First-principles data

Compound	Case	Functional	Remark	Charge-state +2 formation energy (E_F at the VB maximum) [eV]
B-Nb₂O₅	aluminum in an interstitial position (Alᵢ), under the most favourable growth conditions for the dopant, Δμ_Al = -3.64 eV relative to the elemental phase	r²SCAN with HSE06 band edges + a polaron self-interaction correction	a lower state may be missing; not checked against measurements	-5.90